CuCdAlTe3 (Cm) / r2SCAN meta-GGA / electronic permittivity by r2SCAN: 8.44
Na2Cd3F8 (R-3m) / r2SCAN meta-GGA / electronic permittivity by r2SCAN: 2.09
beta-NaFeO2-type CdGeN2 / r2SCAN meta-GGA / electronic permittivity by r2SCAN: 6.10
In2Si2O7 (P21/c, monoclinic) / r2SCAN meta-GGA / electronic permittivity by r2SCAN: 3.25
ZnO (F-43m, cubic) / r2SCAN meta-GGA / electronic permittivity by r2SCAN: 4.49; vs expt.: ZnO (wurtzite, P63mc): electronic permittivity = 3.75
β-ZnC2O4 / r2SCAN meta-GGA / electronic permittivity by r2SCAN: 3.07
CuGa3As2Se2 (P-4m2, tetragonal) / r2SCAN meta-GGA / electronic permittivity by r2SCAN: 11.48
La2CdO4 (Pnma, orthorhombic) / r2SCAN meta-GGA / electronic permittivity by r2SCAN: 4.09
BaAu2GeSe4 (I222, orthorhombic) / r2SCAN meta-GGA / electronic permittivity by r2SCAN: 7.35
La2Sn2O7 (P21/c, monoclinic) / r2SCAN meta-GGA / electronic permittivity by r2SCAN: 3.66
luzonite Ga3AlAs4 (P-43m) / r2SCAN meta-GGA / electronic permittivity by r2SCAN: 10.61
Ge3AsP2 (C2/m, monoclinic) / r2SCAN meta-GGA / electronic permittivity by r2SCAN: 11.69